DFT results

Compound, Space group, Case, Method, Result
ThZrSb, I4/mmm, (001) surface, RPBE, RPBE ΔE_ads(*N) -1.40 eV
NiEuSi2 (010), Cmcm, -, RPBE, RPBE ΔE_ads(*N) -0.63 eV; RPBE ΔE_ads(*O) -1.17 eV; RPBE adsorption energy of N relative to that of O 0.54 eV
NiCeSi (112), I41md, -, RPBE, RPBE ΔE_ads(*N) -1.23 eV
Ni2TmB2C (112), I4/mmm, -, RPBE, RPBE ΔE_ads(*N) -0.20 eV
Ba2Rh3In, R-3m, (10-11) surface, RPBE, RPBE ΔE_ads(*N) -0.12 eV
LaPd2Al, Pnma, (101) surface, RPBE, RPBE ΔE_ads(*N) -0.80 eV
InNiLa (11-21), P-62m, -, RPBE, RPBE ΔE_ads(*N) -0.89 eV
CaOs2B2, Fddd, (111) surface, RPBE, RPBE ΔE_ads(*N) -1.25 eV
Ru4SiP, P21/m, (010) surface, RPBE, RPBE ΔE_ads(*N) -0.44 eV; RPBE ΔE_ads(*O) -0.06 eV; RPBE adsorption energy of N relative to that of O -0.38 eV
IrRuP (100), F-43m, -, RPBE, RPBE ΔE_ads(*N) -1.00 eV; RPBE ΔE_ads(*O) -0.07 eV; RPBE adsorption energy of N relative to that of O -0.93 eV
CsCl-type CuGd (100), -, -, RPBE, RPBE ΔE_ads(*N) -1.17 eV
Ru2Ir4P3, I-4m2, (001) surface, RPBE, RPBE ΔE_ads(*N) -0.30 eV; RPBE ΔE_ads(*O) 0.46 eV; RPBE adsorption energy of N relative to that of O -0.76 eV
AlRu2Gd2 (010), Cmce, -, RPBE, RPBE ΔE_ads(*N) -0.61 eV
Ba4Li3SiP2 (001), Pm, -, RPBE, RPBE ΔE_ads(*N) -0.60 eV
PrFe2Si2, I4/mmm, (001) surface, RPBE, RPBE ΔE_ads(*N) 0.25 eV
CuEu (110), Pm-3m, -, RPBE, RPBE ΔE_ads(*N) -0.46 eV
W3B2, Cmmm, (111) surface, RPBE, RPBE ΔE_ads(*N) -1.53 eV; RPBE ΔE_ads(*O) -1.11 eV; RPBE adsorption energy of N relative to that of O -0.41 eV
NiDyC2 (111), Amm2, -, RPBE, RPBE ΔE_ads(*N) -0.76 eV
SnIrTh (11-21), P-62m, -, RPBE, RPBE ΔE_ads(*N) -0.98 eV
AuNi4Gd (111), F-43m, -, RPBE, RPBE ΔE_ads(*N) -0.30 eV
Ir2LaAs2 (112), P4/nmm, -, RPBE, RPBE ΔE_ads(*N) 0.47 eV; RPBE ΔE_ads(*O) 0.13 eV; RPBE adsorption energy of N relative to that of O 0.34 eV